Simulation summary

Crystal, Method, Electron effective mass [m_e]
pyrite-type RuS2, rev-vdW-DF2, 0.35